With r2SCAN, we obtain for WCrO₆ [P4cc] a formation energy per atom of -1.82 eV/atom.

With LDA, we obtain for GeSi₃O₈ [C2] a formation energy per atom of -2.72 eV/atom.

Calculations on Ag₂NiFeF₇ [Imma] with PBE+U yield a formation energy per atom of -2.06 eV/atom.

With PBEsol, we obtain for In₃N₂Sb [Imm2] a formation energy per atom of 0.15 eV/atom.